Computed values

formula	symmetry	system	measured	method	remark	result
SrGa2O4	P21/c	-	-	DFT (r2SCAN)	-	heat of formation -2.46 eV atom⁻¹
BaMg2Ga2N4	Cm, monoclinic	-	-	hybrid DFT (HSE06)	-	heat of formation -0.66 eV atom⁻¹
Zr2Te3	C2/m, monoclinic	-	-	r2SCAN, from the optical spectrum	-	free-carrier plasma energy 3.27 eV
L10 FeNi	-	-	-	DFT (r2SCAN)	-	heat of formation -0.10 eV atom⁻¹
Na3Sr2TaO6	Fddd, orthorhombic	-	-	PBE0	-	electronic dielectric constant 3.13; lowest optical phonon frequency ω_opt(Γ) 61 1/cm; maximum zone-center phonon frequency with LO-TO splitting 679 1/cm
ZrN	P6_3/mmc, hexagonal	(10-11) surface plane	ZrN (Fm-3m): work function 3.9 eV	DFT (r2SCAN)	-	workfunction 3.07 eV
SrCoRuO5	C2/c, monoclinic	(100) surface plane	-	DFT (r2SCAN)	-	VBM depth below vacuum 5.20 eV
Li4Mn3Ti5O16	Cm, monoclinic	-	-	r2SCAN+U	-	crystallographic density Dx 3.94 g/cm3; energy relative to competing phases 41 meV atom⁻¹
Sc5Co2In4	Pbam, orthorhombic	-	-	DFT (r2SCAN)	-	volume per atom 19.7 Å³/atom
FeNi7	Fm-3m, cubic	-	-	r2SCAN+DMFT at 600 K with a fixed double counting, paramagnetic, with an assumed rate for phonons	sensitive to the assumed scattering	Seebeck coefficient S at T = 600 K from dynamical mean-field theory 22.6 μV/K
La3Cr2N6	I4/mmm, tetragonal	-	-	DFT (r2SCAN)	-	theoretical band gap 0.00 eV
Mg3TeSe2	Cc, monoclinic	-	-	DFT (r2SCAN)	-	lattice contribution to the thermal conductivity along a at 300 K (Boltzmann transport, r2SCAN functional) 10.94 W/m·K; κ_lat,b (300 K, BTE, r2SCAN) 9.48 W/m·K; κL along c at 300 K (r2SCAN-BTE) 11.21 W/m·K; Λ50 at 300 K (phonon BTE, r2SCAN) 124.7 nm; κL (avg., isotopically pure, 300 K, r2SCAN-BTE) 11.05 W/m·K; four-phonon scattering fraction for heat-carrying modes at 300 K from the Boltzmann transport equation with r2SCAN 13.1 %
Hf3As2	Pnma	-	-	DFT (r2SCAN)	-	heat of formation -1.02 eV atom⁻¹
InSi3C3N	Pm, monoclinic	(010) surface plane	-	DFT (r2SCAN)	may be polar	specific surface energy 2.33 J m⁻²
WMo2O6	P4_2/mnm, tetragonal	-	-	r2SCAN+U	without LO-TO splitting	highest phonon wavenumber at q = 0 (without LO–TO splitting) 819 1/cm
Bi10Te3	R-3m, rhombohedral	-	-	r2SCAN, with independent particles	-	thin-film extinction coefficient (k) at λ = 193 nm 1.22; refractive index n of the film at 193 nm 1.08